Calculated properties

| Crystal | Symmetry | System | Functional | Remark | Result |
|---|---|---|---|---|---|
| monoclinic Ga₂O₃ | - | technetium substitutional on gallium, charge +1, spin 3/2, on the Ga site with 6 O at a mean 2.00 Å, about Cs symmetry, nucleus: Ga with 4 O at 1.82 to 1.89 Å, 3.45 Å from the atom with the most spin, mean of 2 alike | HSE | the isotropic part lacks core polarization | principal value of A(⁶⁹Ga) closest to zero 8.65 MHz; gallium-69 hyperfine parameter along the principal axis of second-strongest coupling 8.70 MHz; ⁶⁹Ga principal hyperfine coupling constant (largest in magnitude) 11.2 MHz |
| amorphous indium gallium zinc oxide with an atomic ratio of In:Ga:Zn = 5:1:3 | - | O atom (bonded to 2 In and 2 Zn; 2.04 Å from the defect) at an O vacancy (charge +2; the missing O was bonded to 2 In and 1 Ga; nearest metals In at 1.4 Å, In at 2.5 Å, Zn at 2.9 Å, Ga at 3.0 Å and Zn at 3.3 Å) | LAK on r2SCAN geometries | such values missed their lab check; a learned potential made the glass; includes a lasting rearrangement of the glass | ¹⁷O quadrupole coupling constant (C_Q) -1.65 MHz |
| (101) surface of α-cristobalite SiO2 with a single-silanol density of 4.9 nm⁻² | - | Te atom (in C5H14OSbSiTe; bonded to Si and Sb) of the adsorbed product of the step O-Sb(OEt)2* + Te(SiMe3)2 → O-Sb(OEt)(Te(SiMe3))* + SiMe3(OEt) (earlier: Sb(OEt)3 binds at O-H and loses OEt as EtOH), surface coverage 0.61 nm⁻² | r2SCAN ΔSCF on r2SCAN+rVV10 geometries | not checked against measurements; the product may have lower forms | initial-state part of the Te 3d5/2 shift (relative to Te bonded to 2 Si in gaseous Te(SiMe3)2) 0.91 eV |
| ZrO2:(Gd,F) in the polar Pca2₁ phase, 12.5% cation-site Gd and 6.25% anion-site F | - | stress-free, single Zr28Gd4O60F4 special quasirandom structure, lowest-barrier path found without constraints for polarization reversal in 32 formula units | HSE06 on r2SCAN+rVV10 geometries | 4f levels left out | calculated energy band gap (at the transition state) 5.59 eV |
| Me-amd adsorbed on Ru(10-15) precovered with 11.8 O per nm² | - | 1.35 nm² cell, Me-amd: N,N'-dimethylacetamidinate | RPBE//rev-vdW-DF2 | the same calculation in rev-vdW-DF2 missed its lab check on clean surfaces; the search may have missed a lower arrangement of the layer | energy of formation from CH4(g), NH3(g) and H2(g) 5.41 eV; adsorption energy penalty vs. the clean surface (positive = weaker binding) 1.38 eV |
| amorphous gallium-zinc oxide (2:1 Ga:Zn) | - | O atom (bonded to 2 Ga and 1 Zn; 3.19 Å from the defect) at an O vacancy (charge 0; the missing O was bonded to 2 Ga and 1 Zn; nearest metals Ga at 1.6 Å, Zn at 1.8 Å, Ga at 2.3 Å, Ga at 2.5 Å and Zn at 3.4 Å) | HSE06 on r2SCAN geometries | such values missed their lab check; a learned potential made the glass | ¹⁷O quadrupole coupling constant (C_Q) 4.64 MHz |
| product complex of the gas-phase silylation Pt(CH3)2(cod) + Si2Cl6 → Pt(SiCl3)(CH3)(cod) + SiCl3CH3 | - | singlet; cod: 1,5-cyclooctadiene | PBE0-D3(BJ)//ωB97X-D3(BJ) | not checked against measurements | enthalpy at 298 K with respect to the infinitely separated reactants -176.5 kJ/mol |
| amorphous indium gallium zinc oxide with an atomic ratio of In:Ga:Zn = 2:1:2 | - | O atom (neighbours In at 2.06 Å (which has 4 O), In at 2.10 Å (6 O), In at 2.23 Å (5 O); 2.81 Å from the defect) at interstitial H (charge -1; as H on metal; nearest metals Zn at 1.6 Å, In at 1.9 Å, Ga at 3.4 Å, Zn at 3.5 Å and Zn at 3.5 Å) | r²SCAN | not checked against measurements; a learned potential made the glass; usually not the lowest form at this charge; without the cell's charged background, about 0.2 eV higher per unit of positive charge; with the core hole its sign may differ | initial-state ΔBE(O 1s) vs. the O mean in the defect-free film -0.54 eV; initial-state O 1s core-level binding energy shift relative to the same atom in the defect-free structure -0.37 eV |
| amorphous indium gallium zinc oxide with an atomic ratio of In:Ga:Zn = 4:1:1 | - | O atom (bonded to 2 In and 1 Ga; to 3 In and 1 Ga without the defect; 2.63 Å from the defect) at interstitial H (charge -1; as a hydroxyl; nearest metals In at 2.6 Å, In at 2.7 Å, In at 2.8 Å, Zn at 3.2 Å and In at 3.2 Å) | r²SCAN | such values missed their lab check; a learned potential made the glass; it may ionize in a larger cell; metals trap two of the electrons, and in HSE06 such forms are almost never as stable as charge +1 | ¹⁷O quadrupole coupling constant (C_Q) 4.19 MHz; quadrupolar asymmetry parameter ηQ 0.54 |
| LiNbO3-type lithium metatantalate | - | cadmium on the lithium site (Cd_Li) | DD-RSH-CAM | not converged with the cell's size; this method missed its lab check on levels | emission bandwidth at 300 K for hole capture by a center of charge 0 0.67 eV |
| zinc blende ZnO with Li on 4.17% of the cation sites and Y on 4.17% of the cation sites | - | stress-free, one quasi-random Zn44Li2Y2O48 cell | LDA | not checked against measurements | relative energy (wurtzite phase = 0) 25.5 meV per formula unit |
| amorphous indium-gallium oxide (1:1 In:Ga) | - | O atom (bonded to 1 In and 2 Ga; 2.83 Å from the defect) at an O vacancy (charge 0; the missing O was bonded to 1 In and 2 Ga; nearest metals In at 1.3 Å, Ga at 1.6 Å, In at 3.5 Å, Ga at 3.5 Å and Ga at 3.5 Å) | r²SCAN | not checked against measurements; a learned potential made the glass; includes a lasting rearrangement of the glass; with the core hole its sign may differ | initial-state ΔBE(O 1s) vs. the O mean in the defect-free film 0.16 eV; initial-state O 1s core-level binding energy shift relative to the same atom in the defect-free structure -0.23 eV |
| wet-etch step in which H3PO4 in water breaks the Si-O bond of the SiO2 cluster model Si(OH)3-OSi(OH)3 | - | no further explicit waters, etchant at 1 mol/L, associative path | r2SCAN-D4/SMD//B3LYP-D4 | this method missed its lab check; the change with temperature is unreliable | log10 of the Eyring rate constant per bond (s⁻¹) at 80 °C and 1 M etchant 0.9; log10 of the Eyring rate constant per bond (s⁻¹) at 160 °C and 1 M etchant 1.4 |
| N substituting for Si close to the interface of SiO2 with the polar 4H-SiC surfaces | - | SiO2 on carbon-face (000-1) 4H-SiC, site in the SiC 0.6 Å away from interface 2, with 4 nearest-neighbour C | HSE | one site in one model | net magnetic moment (spin only) in charge state 0 1 μ_B; nearest-neighbour distance of the N atom (N–Si), q = 0 1.736 Å; Q(N) from IAO analysis, charge state 0 -1.08 e; largest Hirshfeld atomic magnetic moment, on C, in charge state 0 0.47 μ_B |
| cubic yttrium sesquioxide | Ia-3, no. 206 | bismuth on the yttrium site (Bi_Y), ground-state structure at each charge state q | r²SCAN | its two charges lie on unlike sites or axes; not checked against measurements | (0/2-) thermodynamic transition level above the valence band edge 3.91 eV; shift per unit pressure of the (0/-2) defect level measured from the valence band edge, ET − EV 36 meV/GPa; rate of change with pressure of EC − ET for the (0/-2) level -8 meV/GPa |
| zinc-blende ZnS | F-43m, no. 216 | phosphorus on the zinc site (P_Zn), each chemical potential set to the energy per atom of the pure element | HSE | not checked against measurements | energy of formation for net charge -2 with the electron chemical potential at the VBM 10.35 eV |